{"formula": "K3Rb3H4Cl2", "sg": "C2", "xc": "r2SCAN+D4+SOC", "remark": "doubtful", "hole effective mass (harmonic mean over directions) [m0]": 2.674}
{"formula": "Al₂As₂In₃Sb₃", "sg": "Cm, #8", "case": "-1% isotropic strain within the (001) plane", "xc": "HSE06", "average volume per atom [Å³/atom]": 29.4}